DFT results

Compound; Symmetry; Case; Theory; Remark; Result
Si5Sn; No. 44; -; HSE06; -; calculated lowest direct band-gap energy E_dir 1.157 eV
Mg4YSc3Ir2; Amm2; -2.25% biaxial strain in the (010) plane; PBEsol; without LO-TO splitting; highest-frequency Γ mode without LO–TO splitting 268 1/cm
AlAsIn4P4; No. 119; -; SCAN+rVV10; -; directionally averaged hole effective mass (harmonic mean) 0.191 m_0
GaHfTiZn; No. 119; -; LDA (VWN); -; "electronic density of states near the Fermi level (within about 0.2 eV) 0.810 states/eV per atom; average Fermi velocity 3.345 10⁵ m/s"
C3V4; No. 65; -; r2SCAN; -; volume per atom 10 Å³/atom
VPdAl2; P4/mmm; -; PET-MAD-S 1.6 (machine-learned potential); -; "second-order elastic constant C44 105.8 GPa; VRH Poisson's ratio 0.297; vL (polycrystal) 6.242 km s⁻¹; vt (polycrystal) 3.355 km s⁻¹; Debye temperature ΘD from the average sound velocity 460.6 K"
AlO3Si; No. 162; -; PBEsol; -; "directionally averaged hole effective mass (harmonic mean) 0.823 m_0; G_VRH 74.63 GPa; modulus of elasticity (Hill average) 191.5 GPa; second-order elastic constant C11 357.2 GPa; second-order elastic constant C12 103.7 GPa; second-order elastic constant C13 65.58 GPa"
CaCs2MgSe6Y2; No. 38; -; PBEsol; -; volume per atom 32 Å³/atom